Computed values

| Crystal | Space group | Case | Functional | Remark | D(E) averaged from about 0.4 eV below to about 0.4 eV above E_F [states/eV per atom] |
|---|---|---|---|---|---|
| Sr2Au3Zn4Al | P-4m2 | neutral Sr vacancy, 30-atom cell | HSE06 hybrid DFT | - | 0.353 |
| Sb2SSeTe | P1 | - | rVV10 | doubtful: it relaxed to a cell whose proportions differ from the given one's by over 8% | 0.102 |